When gaseous IrFCl3 (name: trichlorofluoroiridium) is calculated with CCSD(T)//ωB97X-D3(BJ) (remark: not checked against measurements), the IE_ad is 9.99 eV, the VEA is 4.35 eV, the AEA is 4.54 eV and the anion vertical detachment energy is 4.67 eV.
We ran PBEsol ΔSCF on r2SCAN+rVV10 geometries on a surface Al atom (bonded to 3 N, and to C of the adsorbate; level with the adsorbate-free surface's top heavy atom) beside intact adsorbed AlMe2Cl on bare AlN(10-10) (coverage 1.08 per nm²) (remark: its lab check passed, but had no case like this; at best metastable, as a reacted form is lower) and found that its ΔE_B(Al 2p3/2) relative to the substrate line is 0.72 eV.